Formula, Symmetry, System, Theory, Remark, Result
bare Ru(0001), -, "N atom (in C2H6N; bonded to 2 C, and to 2 Ru of the surface) of reacted Ta(NMe2)5 (split into C8H24N4Ta (on Ru) and C2H6N (on Ru)), coverage 0.99 per nm²", RPBE ΔSCF on r2SCAN+rVV10 geometries, "its lab check passed, but had no case like this; other products may be lower", N 1s core-level binding energy relative to EF (calibrated against one experimental peak) 398.57 eV
wurtzite Al0.75Sc0.25N with Mg on 4.17% of the cation sites and O on 4.17% of the anion sites, -, "stress-free, one quasi-random Al34Sc12Mg2N46O2 cell", PBEsol, -, vL along c at constant D 8.90 km s⁻¹
melt-quenched amorphous InGaZnO4 (quench rate 3 K/ps), -, "O atom (bonded to 1 In, 1 Ga and 2 Zn; 3.06 Å from the defect) at interstitial H (charge +1; as a hydroxyl; nearest metals In at 2.6 Å, Zn at 2.6 Å, In at 2.6 Å, Ga at 2.7 Å and Zn at 2.9 Å)", r²SCAN, such values missed their lab check; a learned potential made the glass; includes a lasting rearrangement of the glass, C_Q(¹⁷O) 3.07 MHz; asymmetry ηQ of the quadrupole coupling tensor 0.56
amorphous 2:1:1 indium-gallium-zinc oxide, -, "O atom (neighbours Zn at 1.93 Å (which has 4 O), In at 2.09 Å (4 O), In at 2.29 Å (5 O), Zn at 2.42 Å (5 O); 2.71 Å from the defect) at an O vacancy (charge +2; the missing O was bonded to 2 In and 1 Ga; nearest metals In at 2.2 Å, Ga at 2.7 Å, Zn at 2.7 Å, In at 2.7 Å and Zn at 3.0 Å)", r2SCAN with a full core hole, such values missed their lab check; a learned potential made the glass, chemical shift of the O K absorption edge onset vs. the same atom with the defect absent -1.05 eV; O K-edge absorption centroid shift relative to the same atom without the defect 0.03 eV
"OH-terminated SiO2(101) (α-cristobalite, single silanols, 4.9 OH nm⁻²)", -, "etch step (*O)SiF3 + HF(g) → *OH + SiF4(g) (HF breaking the last Si-O back bond), simulation box with 1.63 nm² in-plane area", HSE06-D3(BJ)//r2SCAN+rVV10, -, "calculated HOMO–LUMO gap of the thin slab before the step, including surface states 7.75 eV; E_HOMO (slab, before reaction, vs. vacuum) -9.20 eV; lowest unoccupied level of the slab relative to the vacuum level before reaction -1.45 eV; calculated thin-slab energy gap at the reaction saddle point, taking surface states into account 7.82 eV; calculated post-step slab gap (thin slab, incl. surface states, free of gaseous products) 7.76 eV; slab HOMO energy vs. vacuum after reaction, with any gas-phase product removed -9.22 eV"
IrAl, Pm-3m, "interstitial O, under 1 bar each of H2O and H2, if no compound forms", r2SCAN+rVV10 on rescaled r2SCAN geometries, "not checked against measurements; the real crystal is probably full of vacancies, unlike this ideal one", common logarithm of the equilibrium O-to-host atom ratio in solid solution at 100 °C -46.2; common logarithm of the equilibrium O-to-host atom ratio in solid solution at 400 °C -26.3; common logarithm of the equilibrium O-to-host atom ratio in solid solution at 800 °C -17.0
N_O in amorphous In-Ga-Zn-O (In:Ga:Zn = 5:1:6), -, "O site originally coordinated by three Zn (1.94, 1.97, 2.03 Å) and one In (2.10 Å), EF at the CBM, referenced to ½N2 and ½O2", HSE06, "a learned potential made the glass; not checked against measurements, and a related check on crystals missed; a single hole may be bound too weakly; one site in one model", formation energy of the defect in the 0 charge state 4.97 eV
*C2H5 + *O → *CH3CH + *OH on Ir(111), -, -, harmonic transition-state theory on RPBE//rev-vdW-DF2, -, "log10(kf/s⁻¹) at 200 °C, per site at unit coverages 1.2; log10(kf/s⁻¹) at 300 °C, per site at unit coverages 3.2; log10(kf/s⁻¹) at 400 °C, per site at unit coverages 4.7; lg(k_rev/s⁻¹) at 300 °C, site-normalised, unit coverages 4.8"